1. N_O near the a-Al₂O₃/a-InGaZn₄O₇ interface, distance from interface 1 into the amorphous InGaZn₄O₇: 2.2 Å: r²SCAN (remark: one site in one model; a metastable level in HSE06; the glass itself may hold the carrier; the same calculation in HSE06 missed its lab check) E(+1/0) − E_V, with E_V of amorphous InGaZn₄O₇ 0.07 eV